First-principles data

With PBE+D3(BJ), we obtain for a neutral zinc-on-tin antisite defect (Zn(Sn)) in SnZnSe₂ (tin zinc selenide) (space group R3m) (28-atom supercell) a mean outward shift of the defect site's first shell of neighbours of 0.077 Å and a largest shift of a host atom of 0.158 Å.
With MACE-MPA-0 (machine-learned potential), we obtain for Be₂SeS (space group P-4m2) an energy of mixing from BeSe and BeS in the F-43m structure of 26.87 meV/atom.